DFT results

Compound, Symmetry, System, Theory, Remark, Result
orthorhombic Ca₇Pd₂Au₂, Imm2, -, PBEsol, -, mean density of states in a window of roughly ±0.4 eV centred on EF 0.526 states/eV per atom
cubic ZrCo₂Zn, Fm3̄m, -, PBEsol, -, mean density of states in a window of roughly ±0.4 eV centred on EF 0.515 states/eV per atom
monoclinic In₅N₄P, Cm, "substitutional oxygen impurity at the nitrogen site (site 4 of 4), substituted fraction x = 1/12", PBEsol, -, mean density of states in a window of roughly ±0.4 eV centred on EF 0.117 states/eV per atom
trigonal In₃PSb₂, P3̄m1, "substitutional germanium impurity at the phosphorus site, substituted fraction x = 1/4", HSE06, -, mean density of states in a window of roughly ±0.4 eV centred on EF 0.423 states/eV per atom
YCu7O12, Im-3, -, HSE06, -, mean density of states in a window of roughly ±0.4 eV centred on EF 0.237 states/eV per atom
CaHg2, P6/mmm, -, TM, -, mean density of states in a window of roughly ±0.4 eV centred on EF 0.483 states/eV per atom
MoCuAl4, I4/mmm, -, HSE06, -, mean density of states in a window of roughly ±0.4 eV centred on EF 0.142 states/eV per atom
orthorhombic ordered Sr₀.₇₅Ca₀.₂₅FeO₃, Amm2, "neutral vacant oxygen site (site 5 of 5), cell size N_atoms = 40", r2SCAN, -, mean density of states in a window of roughly ±0.4 eV centred on EF 0.186 states/eV per atom; DOS spin polarization near EF 1.24 %; total spin magnetic moment of the cell 33.07 μB; largest local spin magnetic moment μ_spin 3.451 μB
orthorhombic RbUCuS₃, Cmcm, -, PBEsol, -, mean density of states in a window of roughly ±0.4 eV centred on EF 0.964 states/eV per atom; DOS spin polarization near EF 96.91 %; largest local spin magnetic moment μ_spin 1.770 μB
Y3RhPd2InSn2, Cm, "neutral Pd interstitial, 27-atom cell", PBEsol, -, mean density of states in a window of roughly ±0.4 eV centred on EF 0.495 states/eV per atom
trigonal K₂NbCl₆, P3̄m1, "neutral hydrogen interstitial, cell size N_atoms = 27", optB88-vdW, -, mean density of states in a window of roughly ±0.4 eV centred on EF 0.640 states/eV per atom
MgHf4S8, C2/m, "neutral S vacancy (site 1 of 3), 26-atom cell", r2SCAN, -, mean density of states in a window of roughly ±0.4 eV centred on EF 0.377 states/eV per atom
Y3Pd2Al7, R-3m, -, r2SCAN+SOC, -, mean density of states in a window of roughly ±0.4 eV centred on EF 0.456 states/eV per atom
TiRhAs, Pnma, -, r2SCAN-L, "doubtful: the average over energy may be far from the value at the Fermi level itself, and can even change the other way", mean density of states in a window of roughly ±0.4 eV centred on EF 0.465 states/eV per atom
tetragonal Ru₂CoNiAl₄, P4/mmm, -, LDA, -, mean density of states in a window of roughly ±0.4 eV centred on EF 0.316 states/eV per atom
rhombohedral CrRu₂Sn, R3̄m, "substitutional iron impurity at the chromium site, substituted fraction x = 1/8", PBEsol, "doubtful: the average over energy may be far from the value at the Fermi level itself, and can even change the other way", mean density of states in a window of roughly ±0.4 eV centred on EF 0.588 states/eV per atom
monoclinic Ba₂Ir₂BGe₂, C2/m, "neutral germanium on the boron site, cell size N_atoms = 28", r2SCAN+SOC, -, mean density of states in a window of roughly ±0.4 eV centred on EF 0.392 states/eV per atom
TaMn3, P3m1, "neutral Ta vacancy (next to 12 Mn and 4 Ta), 36-atom cell", r2SCAN, "not the ground state; doubtful: the cells may be in different spin or electronic states, so their differences needn't come from the stated change", mean density of states in a window of roughly ±0.4 eV centred on EF 0.859 states/eV per atom; DOS spin polarization near EF -15.68 %; total spin magnetic moment of the cell 30.78 μB
tetragonal Ca₂Pt₃InAl₄, P4̄m2, "substitutional mercury impurity at the indium site, substituted fraction x = 1/4", r2SCAN+SOC, -, mean density of states in a window of roughly ±0.4 eV centred on EF 0.448 states/eV per atom
cubic VCrIrSi, F4̄3m, "substitutional indium impurity at the silicon site, dopant: In, 12.5%", PBEsol, -, mean density of states in a window of roughly ±0.4 eV centred on EF 0.610 states/eV per atom
antiperovskite Ni₃InN, -, -, PBEsol, -, mean density of states in a window of roughly ±0.4 eV centred on EF 0.464 states/eV per atom
orthorhombic CuNi₅Ag₆Al₄, Fmm2, -, PBEsol, -, mean density of states in a window of roughly ±0.4 eV centred on EF 0.498 states/eV per atom; GH 44.07 GPa; aggregate Young's modulus Y (VRH) 120.4 GPa; largest normal-mode wavenumber at the simulation cell's Brillouin-zone center 322.5 cm-1; Cu₃Ag₃Al₂–Ni₃Ag₃Al₂ mixing energy (Pmm2 endmembers as reference) -4.74 meV/atom; Poisson's ratio (Hill) 0.366
hexagonal La₅AgPb₃, P6₃/mcm, -, HSE06, -, mean density of states in a window of roughly ±0.4 eV centred on EF 0.735 states/eV per atom
monoclinic BaPt₄Pd₈, C2/m, -, r2SCAN+SOC, -, mean density of states in a window of roughly ±0.4 eV centred on EF 1.099 states/eV per atom